Simulation summary

Cs2CdNiF6 (space group Fm-3m)
functional: r2SCAN+U
bulk elastic modulus: 74 GPa

orthorhombic gadolinium iron boride (GdFeB₄) (space group No. 65)
functional: DFT-r2SCAN
bulk elastic modulus: 192 GPa